{"formula": "bare tungsten(110)", "case": "reaction HfCp(NMe2)3 → C11H22HfN3* + H* (by C-H scission; HfCp(NMe2)3 = (cyclopentadienyl)tris(dimethylamido)hafnium) at a full inhibitor layer of benzaldehyde (bound by benzaldehyde → C7H5O* + ½ H2; 2.0 per nm²), 10 Pa gas pressure, 1.48 nm² cell", "xc": "transition-state theory on optB88-vdW//r²SCAN+rVV10", "remark": "not checked against measurements; a product has no bond to the surface, and might desorb; an unconfirmed saddle; with estimated vibrations", "log10 of the reverse rate constant in s⁻¹ at 250 °C": 6.1}